Calculated properties

Formula & Symmetry & Theory & Result \\
\hline
Sc4Pd2CuAl & R-3m, No. 166 & r2SCAN & nearest neighbours (Sc–Cu) 2.75 Å; nearest neighbours (Sc–Pd) 2.78 Å; nearest neighbours (Sc–Al) 2.90 Å \\
CrV4Se8 & F-43m & r2SCAN & nearest neighbours (Cr–Se) 2.43 Å; nearest neighbours (V–Se) 2.46 Å \\